Simulation summary

NiAl6(10-11) (space group No. 148), 13.8 Å thick film by hybrid DFT (HSE06) => work function 4.10 eV
Ag2CdGeS4 (space group No. 33), Ga-for-Cd substitution (Ga_Cd), sublattice concentration 1/4 by r2SCAN+SOC => substitution energy 1.00 eV
Ti2W(0 1 0) (space group No. 11), 11.2 Å thick film by r2SCAN+SOC (remark: doubtful: it includes the strain energy of another functional's geometry) => surface energy 2.25 J/m²
Fe2Co3Ni2, thin film exposing the (100) face, roughly 8 angstroms thick, using the ordered phase's crystallographic axes, outermost iron atoms replaced by ruthenium by N12 => net moment 1.44 μB per atom
TiPt2S3Se3 (space group Cm), neutral S vacancy (site 1 of 3), 27-atom cell by r2SCAN+D3(BJ) => mean outward shift of the defect site's first shell of neighbours 0.027 Å, largest shift of a host atom 0.124 Å
Cs2ThH2S4 (space group No. 2) by DFT (PBEsol) => theoretical smallest direct gap 2.634 eV
IrAlO4 (space group Cmmm) by DFT (PBEsol) => bulk modulus 241 GPa
Nb4GaGe(1 0 1) (space group No. 124), 10.0 Å thick film by PET-OMAD-S (machine-learned potential) => surface energy 2.20 J/m²